{"compound": "HfZrO4", "space_group": "Pc", "system": "Ga on Hf's site next to Ta on Hf's site, polar orthorhombic phase, Hf and Zr in alternate (001) planes, charge +1, spin 1/2, about C1 symmetry, nucleus: Ga with 6 O at 1.97 to 2.05 Å, part of the defect, 2.02 Å from the atom with the most spin", "method": "r²SCAN on HSE06 geometries", "remark": "a lower, rearranged state exists", "⁶⁹Ga quadrupolar coupling constant C_Q [MHz]": 12.1, "net unpaired spin inside the atomic Voronoi polyhedron [electrons]": -0.009}
{"compound": "wurtzite GaN", "space_group": "P63mc", "system": "interstitial Ru, charge +1, spin 1/2, about Cs symmetry, nucleus: Ga with 4 N at 1.84 to 2.14 Å and 1 Ru at 2.28 Å, 2.28 Å from the atom with the most spin, mean of 2 alike", "method": "DD-PBE0 on HSE06 geometries", "remark": "this charge is never the stable one", "⁶⁹Ga quadrupolar coupling constant C_Q [MHz]": -68.7, "net unpaired spin inside the atomic Voronoi polyhedron [electrons]": 0.002}
{"compound": "InGaZnO4", "space_group": "P2/m", "system": "N on O's site next to W on In's site, Ga and Zn ordered in rows, charge +1, spin 1/2, on the In site with 6 O at a mean 2.19 Å and the O site with 1 Ga and 3 In at a mean 2.15 Å, about Cs symmetry, nucleus: Ga with 4 O at 1.88 to 2.08 Å and 1 N at 2.04 Å, 3.48 Å from the atom with the most spin", "method": "PBEsol on HSE06 geometries", "remark": "sensitive to the k-mesh", "⁶⁹Ga quadrupolar coupling constant C_Q [MHz]": 8.41, "net unpaired spin inside the atomic Voronoi polyhedron [electrons]": -0.001}
{"compound": "β-gallium oxide", "system": "N-on-O substitution next to a Li-on-Ga substitution (N_O–Li_Ga), charge 0, spin 1/2, on the O site with 3 Ga at a mean 1.91 Å and the Ga site with 6 O at a mean 2.00 Å, about C1 symmetry, nucleus: Ga with 3 O at 1.80 to 1.85 Å and 1 N at 1.94 Å, 1.94 Å from the atom with the most spin", "method": "r²SCAN on HSE06 geometries", "⁶⁹Ga quadrupolar coupling constant C_Q [MHz]": -22.2, "net unpaired spin inside the atomic Voronoi polyhedron [electrons]": -0.002}